At the harmonic transition-state theory on rev-vdW-DF2 level, the dissociation of adsorbed Ta(CO)4 into adsorbed Ta(CO)3 and CO on the Al-terminated Al3Ta(110) surface (remark: this method missed its lab check on barriers) shows a log10 k_fwd (s⁻¹) at 200 °C of 7.9, a log10 k_fwd (s⁻¹) at 300 °C of 8.9, a log10 k_fwd (s⁻¹) at 400 °C of 9.5 and a log10 k_b (s⁻¹ per site, unit coverages) at 300 °C of 9.7.
At the DD-RSH-CAM level, a lead-for-hafnium substitution in HfO2 [P42/nmc] (remark: this charge state isn't settled) shows a Pb–O nearest-neighbour bond length for charge -3 of 2.41 Å and a Pb off-site displacement, q = -3 of 0.05 Å.
At the RPBE + harmonic transition-state theory on rescaled rev-vdW-DF2 geometries and vibrations level, C diffusion from a deeper to a shallower site at Al/Ni-terminated NiAl(110) (1.4 C atoms/nm², from its most stable site 2.15 to 4.3 Å deep to that up to 2.15 Å deep) (remark: not checked against measurements; a whole plane shifted sideways, so it may depend on the slab's size) shows a decimal logarithm of the rate constant k in reciprocal seconds at 200 °C of 11.9, a decimal logarithm of the rate constant k in reciprocal seconds at 300 °C of 12.1 and a decimal logarithm of the rate constant k in reciprocal seconds at 400 °C of 12.3.
At the r2SCAN+rVV10 level, tetragonal (P42/nmc) ZrO2 with Mg on 6.25% of the cation sites and compensating vacancies on 3.12% of the O sites (stress-free, one quasi-random Zr30Mg2O62 cell) shows a CN_eff(Mg) of 5.0, an average bond length of Mg of 2.074 Å, a CN_eff(Zr) of 6.7, an average bond length of Zr of 2.152 Å, a CN_eff(O) of 3.4 and an average bond length of O of 2.150 Å.
At the r2SCAN+rVV10 level, an unsupported 3-cation-layer ZrO2 (101) slab cleaved from the tetragonal P42/nmc phase (indexed on a 3.6 × 3.6 × 5.2 Å cell, with 4 H2O taken up on each face per 45 Å² cell) (remark: not checked against measurements) shows a surface stress f along the 7.19 Å cell axis (f > 0 for tension) of -1.26 N/m, a surface stress σ_s perpendicular to the 7.19 Å cell vector (negative if compressive) of 0.97 N/m and a magnitude of the surface shear stress along the 7.19 Å cell edge of 0.00 N/m.
According to PBEsol (partly with r2SCAN force constants) + T-matrix and Boltzmann transport, a magnesium-for-gallium substitution in monoclinic Ga2O3 (octahedral Ga site, charge -1, no free-carrier scattering, 1e20 defects/cm³, averaged over directions) (remark: the same calculation in r2SCAN missed its lab check on dopants that give free carriers) has a lattice thermal conductivity at 300 K with defect scattering from the mass difference only of 16.5 W m-1 K-1.
According to a collision-limit estimate on ωB97M(2)//PBE0-D3(BJ), the gas-phase reaction BiCl2(NHtBu) → BiCl2 + NHtBu (remark: not checked against measurements) has an upper bound on log10(k∞/s⁻¹) at 200 °C of -5.3, an upper bound on log10(k∞/s⁻¹) at 300 °C of -0.9 and an upper bound on log10(k∞/s⁻¹) at 400 °C of 2.2.
At the ωB97X-D3(BJ) level, gaseous GaI2⁻ (singlet, anion of: gallium diiodide) shows a gallium–iodine distance (centre to ligand) of 2.723 Å and a ∠I–Ga–I of 99 °.
According to PBE0-D3(BJ), gaseous AlMe2Et has a dipole moment of 0.10 D, an energy of the highest-lying occupied molecular orbital of -7.08 eV, a computed HOMO–LUMO gap of 6.63 eV, a zero-point vibrational energy (ZPVE) of 353.7 kJ mol⁻¹, a molar entropy under standard conditions of pressure, 298 K of 405 J/(mol K) and a strongest infrared absorption peak, harmonic wavenumber of 748 cm^-1.
According to transition-state theory on r2SCAN+rVV10, one Ne atom in low-density amorphous form of SiO2 (at one cell's bottleneck, in a ring of 8 Si and 8 O atoms, centred 2.29 Å from the nearest atom of the undisturbed glass, closest contact Ne to O 2.51 Å) (remark: not checked against measurements; the glass is a bond-switching model; may be far too high, as there is hardly a barrier; uncertain by an order of magnitude or more; a real film may be far more permeable) has a base-10 logarithm of the gas permeability of that cell in mol/(m·s·Pa) at 25 °C in the dilute limit of -15.8, a base-10 logarithm of the gas permeability of that cell in mol/(m·s·Pa) at 200 °C in the dilute limit of -14.9, a base-10 logarithm of the gas permeability of that cell in mol/(m·s·Pa) at 400 °C in the dilute limit of -14.5 and a base-10 logarithm of the gas permeability of that cell in mol/(m·s·Pa) at 900 °C in the dilute limit of -14.0.
According to transition-state theory on r2SCAN+rVV10, triethylaluminium adsorbed on a full inhibitor layer of (dimethylamino)trimethylsilane (bound by SiMe3(NMe2) → SiC5H14N* + ½ H2; 2.0 per nm²) on bare W(110) slab (1.48 nm² cell) (remark: not checked against measurements; with estimated vibrations) has an Arrhenius activation energy of molecular desorption at 250 °C of 0.56 eV, a log10 of the prefactor of molecular desorption in s⁻¹ at 250 °C of 17.5, a log10 of the molecular desorption rate constant in s⁻¹ at 150 °C of 10.8, a log10 of the molecular desorption rate constant in s⁻¹ at 250 °C of 12.1 and a log10 of the molecular desorption rate constant in s⁻¹ at 350 °C of 13.0.
According to HSE, a substitutional rhodium impurity in Si (net spin 1 μB at charge 0 and 0 μB at charge -1) has a (0/-1) charge transition level above the VBM of 0.88 eV and a (0/-1) charge transition level below the CBM of 0.26 eV. Experimentally, Si (Fd-3m) has a defect level below the conduction band of 0.32 eV (single crystal, for Rh, acceptor, substitutional, quenched sample) and a defect level below the conduction band of 0.31 eV (for Rh, acceptor, substitutional).
At the HSE level, a peroxide defect formed by hole self-trapping (charge state +2) in amorphous In-Ga-Zn-O (In:Ga:Zn = 4:2:3) (on atoms within a few Å of an O site at the top of the valence band, originally bonded to Ga at 1.83 Å, Zn at 1.89 Å, Zn at 1.92 Å) (remark: a learned potential made the glass; not checked against measurements, and a related check on crystals missed; a single hole may be bound too weakly; one site in one model) shows an effective correlation energy U of -0.90 eV.
According to GGA-PBEsol, W at the Σ5 (001) twist grain boundary in bcc Mo (one solute atom per 0.99 nm²) (remark: the same calculation in r2SCAN missed its lab check) has a min E_seg vs. substitutional solute in bulk Mo (E_seg < 0: segregation favored) of 0.03 eV.
According to ωB97X-D3(BJ), gaseous PtF2 (name: platinum difluoride) has an E_ZPE of 0.106 eV.
At the B2GP-PLYP-D3(BJ)//ωB97X-D3(BJ) level, the gas-phase dissociative ionization e⁻ + Mo(O)EtCl → Mo(O)Et + Cl⁺ + 2 e⁻ (remark: not checked against measurements; a ground state's spin is unsure) shows a thermodynamic energy threshold E_thr at 0 K of 17.66 eV.
According to scalar-relativistic r2SCAN, an isolated pair of neutral Mg and Br atoms (lowest electronic state found, head-on collision, by centre-of-mass energy) (remark: not checked against measurements; the basis may hold a barely bound electron too tightly) has a distance of closest approach at 300 eV of 0.697 Å.
At the dielectric-dependent range-separated hybrid r2SCAN level, O_S defect in a free-standing 1T-PtS2 monolayer (remark: such values missed their lab check) shows a (+1/0) charge transition level above the VBM of 0.10 eV, a (+1/0) charge transition level below the CBM of 3.06 eV and a (+1/0) charge transition level relative to the vacuum level of -7.16 eV.
At the r²SCAN level, an O atom (neighbours Zn at 1.92 Å (which has 4 O), Zn at 2.07 Å (5 O), In at 2.15 Å (5 O), In at 2.24 Å (6 O); 2.36 Å from the defect) with the most spin in its sphere at interstitial H (charge 0; as H on metal; nearest metals Zn at 1.7 Å, In at 1.9 Å, In at 2.8 Å, Zn at 2.9 Å and Zn at 3.0 Å) in amorphous In-Ga-Zn-O (In:Ga:Zn = 3:1:2) (remark: a learned potential made the glass; the structure isn't a minimum in HSE06; this form is never the stable one in HSE06) shows a s-projected atomic spin population (PAW sphere) of 0.003 electrons and a l = 1 projected spin population in the atom's PAW augmentation sphere of 0.158 electrons.
At the r²SCAN level, an O atom (bonded to 2 In, 1 Ga and 1 Zn at 1.89 to 2.43 Å) in amorphous In-Ga-Zn-O (In:Ga:Zn = 2:1:1) (defect-free, quenched sample 2) (remark: such values missed their lab check; a learned potential made the glass) shows a ¹⁷O C_Q of -1.94 MHz and an asymmetry parameter η of the electric field gradient tensor of 0.56.
According to LAK on r2SCAN geometries, an In atom (neighbours O at 2.10, 2.11, 2.11 and 2.22 Å; H at 1.97 Å; nearest metal In at 3.24 Å; 1.97 Å from the defect) at an O vacancy holding one H (charge -1; as H on metal; the missing O was bonded to 3 In; nearest metals In at 2.1 Å, In at 2.2 Å, In at 2.4 Å, Ga at 2.9 Å and In at 3.5 Å) in amorphous In-Ga-Zn-O (In:Ga:Zn = 10:1:1) (remark: such values missed their lab check, which had only other elements; a learned potential made the glass; it may ionize in a larger cell; metals trap two of the electrons, and in HSE06 such forms are almost never as stable as charge +1; includes a lasting rearrangement of the glass; the sign means little, as η is near 1) has a QCC C_Q for In-115 of 251 MHz and an asymmetry parameter η of the electric field gradient tensor of 0.92.
At the optB88-vdW//rev-vdW-DF2 level, SiH2F(a) → SiHF(a) + H(a) on NiSi(111)-Ni/Si (remark: the same calculation in rev-vdW-DF2 missed its lab check) shows a forward barrier E_a,fwd, referenced to the adsorbed reactant of 0.55 eV.
According to r²SCAN, a Zn atom (bonded to 4 O; 3.50 Å from the defect) at an O vacancy (charge 0; the missing O was bonded to 2 In and 2 Zn; nearest metals Zn at 1.6 Å, Zn at 1.8 Å, In at 1.9 Å, In at 2.8 Å and Zn at 2.9 Å) in amorphous In-Zn oxide (In:Zn = 1:3) (remark: not checked against measurements; a learned potential made the glass; with the core hole its sign may differ) has a ΔE_B(Zn 1s, initial state) with respect to the pristine-film Zn average of 0.30 eV and a Zn 1s binding energy shift in the initial-state approximation, relative to the same atom without the defect of -0.02 eV.
According to ωB97M-V/SMD//B3LYP-D4, the aqueous cleavage of the Si-O bond of Si(OH)3-OAl(OH)3⁻ (a cluster model of a silicate of Al) by OH⁻ (3 further explicit waters, etchant at 1 mol/L, associative path) (remark: this method missed its lab check; continuum solvation is poor at so high a charge; the metal has fewer neighbors than in many solids, so may react far more easily than its film; the metal may hold too few waters; forms with a further bridge, which can be much lower, were left out) has a ΔG‡ component at 25 °C from the electronic energy in vacuum of 222.5 kJ mol⁻¹, a continuum solvation component of the Gibbs free energy barrier at 25 °C of -238.3 kJ mol⁻¹, a zero-point component ΔE_ZPE of the Gibbs activation energy at 25 °C of 24.3 kJ mol⁻¹, a thermal enthalpy contribution to ΔG‡ at 25 °C of -8.1 kJ mol⁻¹ and an activation entropy term −TΔS‡ at 25 °C of 74.1 kJ mol⁻¹.